1. Fe<sub>2</sub>CuSr<sub>3</sub>O<sub>6</sub> [P4/mmm]: LDA net magnetization 0.44 Bohr magnetons per atom